Simulation summary

| Crystal | System | Functional | Remark | Quadrupole coupling C_Q of ⁷¹Ga [MHz] | Field-gradient asymmetry η |
|---|---|---|---|---|---|
| low-density a-InGaZnO₄ (ρ = 4.75 g/cm³) | Ga atom (bonded to 4 O; 3.99 Å from the defect) at an O vacancy (charge +2; the missing O was bonded to 3 In and 1 Ga; nearest metals In at 2.4 Å, In at 2.6 Å, Ga at 2.7 Å, In at 3.0 Å and Zn at 3.6 Å) | r2SCAN | such values missed their lab check; a learned potential made the glass; the structure isn't a minimum in HSE06; includes a lasting rearrangement of the glass | -25.0 | 0.65 |